Task: estimate the SevenNet-0 (machine-learned potential) result for orthorhombic Sr₂CuO₃ [#71] (-0.75% uniaxial strain along [010]).
Answer: strain energy 0.355 meV per atom and axial stress under uniaxial loading (tensile positive) -1.016 GPa

Q: What does rigid-ion Morse (force field) give for orthorhombic Mg₂ZnO₃ [#71] (-2.4% biaxial strain in the (010) plane)?
A: The strain energy is 12.61 meV per atom and the mean biaxial stress (tension positive) is -9.576 GPa.

Q: What does PET-MAD-S 1.6 (machine-learned potential) give for orthorhombic TiSiO₄ [#65] (+0.5% biaxial strain in the (010) plane)?
A: The strain energy is 1.094 meV per atom and the mean biaxial stress (tension positive) is 3.846 GPa.

Q: What does revPBE+D3(BJ) give for rhombohedral Ba₂PCl [#166] (-1.6% uniaxial strain along [11-20])?
A: The strain energy is 1.158 meV per atom and the axial stress under uniaxial loading (tensile positive) is -0.667 GPa.

Q: What does PBEsol give for cubic SnS₂ [#227] (+1% uniaxial strain along [110])?
A: The strain energy is 0.491 meV per atom and the axial stress under uniaxial loading (tensile positive) is 0.670 GPa.

Task: estimate the PET-MAD-S 1.6 (machine-learned potential) result for a sheet of Sb2SeTe2 (+1.2% biaxial strain in its plane).
Answer: strain energy 2.018 meV per atom and mean normal membrane stress (tension positive) 0.855 N/m

Task: estimate the PET-OMat-S (machine-learned potential) result for rhombohedral ordered Sc₀.₅Ga₀.₅N [#166] (+0.5% biaxial strain in the (0001) plane).
Answer: strain energy 0.760 meV per atom and mean biaxial stress (tension positive) 2.280 GPa

Q: What does rev-vdW-DF2 give for a sheet of GeSb₂Se₄ (+1% biaxial strain in its plane)?
A: The strain energy is 1.273 meV per atom and the mean normal membrane stress (tension positive) is 1.055 N/m.

Q: What does PET-MAD-S 1.6 (machine-learned potential) give for monoclinic PtPdF₈ [#5] (+1% uniaxial strain along [100], other dimensions held)?
A: The strain energy is 0.233 meV per atom and the axial stress under uniaxial loading (tensile positive) is 0.583 GPa.

Q: What does r2SCAN give for a sheet of Si₃C₅ (+0.8% biaxial strain in its plane)?
A: The strain energy is 1.847 meV per atom and the mean normal membrane stress (tension positive) is 2.321 N/m.

Task: estimate the WC result for tetragonal LaCuOS [#129] (+3% uniaxial strain along [110]).
Answer: strain energy 5.399 meV per atom and axial stress under uniaxial loading (tensile positive) 3.491 GPa

Q: What does PET-OMat-S+D3(BJ) (machine-learned potential) give for trigonal HfSnS₄ [#156] (+2% biaxial strain in the (0001) plane)?
A: The strain energy is 9.073 meV per atom and the mean biaxial stress (tension positive) is 3.120 GPa.